First-principles data

Within GGA-PBEsol, wurtzite AlAs (space group P6₃mc, no. 186) is found to have a unit-cell edge length a of 4.009 Å, a unit-cell parameter c of 6.587 Å, a mass density of 3.692 g/cm³ and an avg. NN distance rNN of 2.458 Å. Measurements on AlAs (F-43m) find a density of 3.7 g/cm³.
RuSbS (space group P21/c) (+1.5% uniaxial strain along [010]) was studied in GGA-PBEsol, where its longest Ru–neighbour distance in the first coordination sphere equals 2.774 Å and its mean transverse normal strain equals -0.320 %.